First-principles data

## amorphous Al2O3 surface bearing 7.2 OH groups per nm², reaction GaMe3 → GaMe2* + Me* (GaMe3 = trimethylgallium), A = 1.11 nm² per cell
r2SCAN+rVV10 results
remark: one patch of a glass that a learned potential made; other bonds change too; the slab has a lower form
Ga–O separation at the saddle point for the bond that forms: 2.36 angstrom
C–Al separation at the saddle point for the bond that forms: 2.11 angstrom
Ga–C separation at the saddle point for the bond that breaks: 2.69 angstrom
lower bound on the magnitude of the imaginary vibrational frequency at the transition state: 125 1/cm

## α-cristobalite SiO2(101) with 4.9 single Si-OH groups per nm², reaction O-GaEt2* + H2O → O-GaEt(OH)* + C2H6 (co-reactant's ligand exchange; following O-H* + GaEt3 → O-GaEt2* + C2H6; the grafted Ga is bonded to one O and one OH of the surface), A = 1.63 nm² per surface cell
r2SCAN+rVV10 results
TS distance between the Ga and O atoms that become bonded: 1.95 angstrom
TS distance between the H and O atoms that become bonded: 1.42 angstrom
TS distance between the H and C atoms that become bonded: 1.38 angstrom
TS bond length of the shorter of the two O–H bonds that are cleaved: 1.05 angstrom
transition-state interatomic distance of the O–H bond broken in the reaction, larger of two values: 1.29 angstrom
R(Ga-C) in the transition-state geometry, bond broken: 2.15 angstrom